DFT results

compound  system  functional  remark  result
otherwise Cl-terminated Ge(001)-(2×1)  reaction NH3(g) → NH2* + H* (dissociative adsorption) at the two atoms of one dimer (bare Ge and bare Ge), 2.56 nm² surface cell  r²SCAN+rVV10  -  d(N–Ge) at the TS (bond formed) 1.92 Å; d(H–Ge) at the TS (bond formed) 1.73 Å; d(N–H) at the TS (bond cleaved) 1.60 Å; lower bound on ν_imag at the transition state 1153 cm-1
YAG (Y₃Al₅O₁₂)  substitutional Re impurity at the Y site, optimal growth conditions for doping, Re at 0 eV and Y at -6.38 eV on a chemical-potential scale where the pure elements are 0  r²SCAN with HSE06 band edges  an unsure finite-size correction; not checked against measurements  formation energy at the VBM for charge state +4 -4.49 eV; formation energy at the VBM for charge state +3 -4.43 eV; formation energy at the VBM for charge state -3 20.87 eV
substitutional In on the Cu sublattice at the Σ5 (310)/[001] STGB in θ-CuAl₂  Cu substitutional site, 2.0 Å off the boundary plane, 1 solute/0.91 nm²  r2SCAN  not checked against measurements  E_seg relative to a substitutional site in bulk CuAl₂ (negative if bound) -0.30 eV
(111) face of bare aluminum  ordered monolayer of the thiol C6HF5S (R-SH → RS* + ½ H2, R = pentafluorophenyl), 4.15 molecules/nm², 2 per cell  rev-vdW-DF2  not checked against measurements  work function of the unfunctionalized surface 4.23 eV